DFT results

Compound & Space group & Functional & Lowest optical phonon at the zone centre (negative if imaginary) [cm⁻¹] \\
\hline
CoIrRu$_2$ & #139 & SevenNet-l3i5 (machine-learned potential) & 110.1 \\